r²SCAN predicts that Ni₄Ca₅ (C2/m) has an E_form of -0.03 eV/atom.
r²SCAN gives W2Rh9Pt (P4/mmm) an E_form of -0.20 eV/atom.
r²SCAN+rVV10 gives Eu₃AsBr₃ (Pm3̄m) an E_form of -2.04 eV/atom.
r²SCAN gives Al₃Ag₄Y₂ (Fmmm) an E_form of -0.41 eV/atom.
r²SCAN+rVV10 predicts that AcCdKCl₆ (P3̄1c) has an E_form of -2.22 eV/atom.
r²SCAN predicts that AgPdY₂ (P2₁/m) has an E_form of -0.61 eV/atom.
r²SCAN+U+rVV10 predicts that MnBe₂CsCl₈ (P1̄) has an E_form of -1.61 eV/atom.
r²SCAN predicts that Ba2Ag3AuGa4 (P-4m2) has an E_form of -0.37 eV/atom.
r²SCAN predicts that Al₂ZnBa₂ (Immm) has an E_form of -0.22 eV/atom.
r²SCAN+rVV10 predicts that C₅H₈O₇P₂S₂ (C2/c) has an E_form of -0.89 eV/atom.
r²SCAN gives VNb₂B₂ (P4/mbm) an E_form of -0.77 eV/atom.
r²SCAN gives Ag13Au2 (P-1) an E_form of -0.03 eV/atom.
r²SCAN+U gives U₂Na₅Cl₁₂ (P1̄) an E_form of -2.13 eV/atom.
r²SCAN+rVV10 predicts that AcK₂RbCl₆ (P2₁/c) has an E_form of -2.50 eV/atom.
r²SCAN gives Sn₂Y₃Si₂ (C2/m) an E_form of -0.72 eV/atom.
r²SCAN gives AlCaSi (P6₃/mmc) an E_form of -0.45 eV/atom.
r²SCAN predicts that Ta₂La₂CaN₆ (I4/mmm) has an E_form of -1.54 eV/atom.
r²SCAN predicts that Sn₃Ni₄MgSr₂ (P4̄m2) has an E_form of -0.34 eV/atom.
r²SCAN predicts that Sr2RhZrO6 (Fm-3m) has an E_form of -2.72 eV/atom.
r²SCAN predicts that CrW₂V (Fm3̄m) has an E_form of 0.02 eV/atom.
r²SCAN+rVV10 gives NpBiAgS₄ (Imma) an E_form of -0.96 eV/atom.
r²SCAN predicts that AlGa₂ZnSr (I4̄m2) has an E_form of -0.45 eV/atom.
r²SCAN predicts that VMoMn4 (C2) has an E_form of 0.13 eV/atom.
r²SCAN+rVV10 predicts that TlRb₄SbCl₁₂ (P4/mmm) has an E_form of -1.63 eV/atom.
r²SCAN gives AlHfIr₂ (I4/mmm) an E_form of -1.07 eV/atom.
r²SCAN gives Aurivillius NbBi₂O₅F (Pca2₁) an E_form of -2.19 eV/atom.
r²SCAN gives ordered ScSb₀.₈As₀.₂ (I4/mmm) an E_form of -1.19 eV/atom.
r²SCAN+U predicts that Mn₄LaSr₃O₁₂ (Im3̄m) has an E_form of -2.67 eV/atom.
r²SCAN predicts that GaNi₁₅Ti₄ (P4/mmm) has an E_form of -0.43 eV/atom.
r²SCAN predicts that MgTiAu2 (Fm-3m) has an E_form of -0.50 eV/atom.
r²SCAN gives antiperovskite PbYb₃O an E_form of -1.71 eV/atom.
r²SCAN gives PbRb₂P₂O₇ (C2/c) an E_form of -2.31 eV/atom.